First-principles data

Calculations on ordered GaTe₀.₇₅S₀.₂₅ (space group #160) with optB86b-vdW yield a density of 5.05 g/cm³ and an energy above competing phases of 30 meV/atom.
Calculations on Hf₉Co₆Sb₁₀ (space group #81) with r²SCAN+rVV10 yield a density of 10.08 g/cm³, an energy above competing phases of 99 meV/atom and a cohesive energy of 5.30 eV/atom.
With r²SCAN+U, we obtain for BaSr₁₁Fe₈O₂₄ (space group #8) a density of 5.22 g/cm³ and an energy above competing phases of 3 meV/atom.
With r²SCAN, we obtain for manganese(II) fluoride (space group #225) a density of 4.50 g/cm³, an energy above competing phases of 34 meV/atom and a cohesive energy of 4.52 eV/atom. Experimentally, MnF2 (P42/mnm) has a cohesive energy of 4.44 eV per atom (heats of formation). Experimentally, MnF2 (rutile, P42/mnm) has a density of 3.925 g/cm³ (X-ray lattice constants).